Calculated properties

r²SCAN run on AlIr4Sc3(111) surface [Pmmm] finished: surface energy = 2.20 J/m²
r²SCAN run on Ti3W13 [Pm-3m], (111) surface finished: surface energy = 3.56 J/m²
r²SCAN+rVV10 run on ZrSrO3(101) surface [Cmcm] finished: surface energy = 1.51 J/m²
r²SCAN+rVV10 run on Y2AsS(10-17) surface [R-3m] finished: surface energy = 1.16 J/m²
r²SCAN run on Ge7Si(211) surface [P-43m] (remark: may be polar) finished: surface energy = 1.26 J/m²
r²SCAN run on MgCaF4(012) surface [P2_1/c] finished: surface energy = 0.65 J/m²
r²SCAN+rVV10 run on MoNbSr2O6(11-2) surface [C2/m] finished: surface energy = 1.69 J/m²
r²SCAN run on ZnLa3N(310) surface [Pm-3m] finished: surface energy = 0.84 J/m²
r²SCAN run on double perovskite RuLuSr2O6(010) surface finished: surface energy = 1.40 J/m²
r²SCAN run on Ni6O7(-121) surface [P-1] finished: surface energy = 1.04 J/m²
r²SCAN run on CuSrSb(10-12) surface [P6_3/mmc] finished: surface energy = 0.75 J/m²
r²SCAN+rVV10 run on Sn15CH64(010) surface [P1] finished: surface energy = 0.08 J/m²
r²SCAN run on samarium gallium garnet (Ga5Sm3O12), (100) facet (remark: may be polar) finished: surface energy = 1.65 J/m²
r²SCAN run on phenacite-type MoLi2O4(3-1-21) surface finished: surface energy = 0.42 J/m²
r²SCAN+rVV10 run on NiLa3(001) surface [Pnma], spin polarisation off finished: surface energy = 1.02 J/m²
r²SCAN run on CaSr4O5(001) surface [I4/m] finished: surface energy = 0.63 J/m²
r²SCAN run on SnZn12Mg3Te16(001) surface [I-4m2] finished: surface energy = 0.38 J/m²
r²SCAN+U run on CaCrTiP3O12(11-26) surface [R3c] (remark: perhaps lowered by a distortion) finished: surface energy = 1.00 J/m²
r²SCAN+rVV10 run on SnHgAg2TeSe3(001) surface [Cm] finished: surface energy = 0.32 J/m²
GGA-PBEsol run on ScNb31N32 [Pm-3m], (210) surface (remark: perhaps lowered by a distortion) finished: surface energy = 1.94 J/m²
r²SCAN run on Zn5AuCa2(112) surface [Cmcm] finished: surface energy = 0.93 J/m²
r²SCAN run on NiSc6Te2(21-30) surface [P-62m] finished: surface energy = 0.97 J/m²
r²SCAN+rVV10 run on InNaCl4(130) surface [Pbcn] finished: surface energy = 0.31 J/m²
r²SCAN run on Co3MnZrSc(01-15) surface [R3m] finished: surface energy = 2.10 J/m²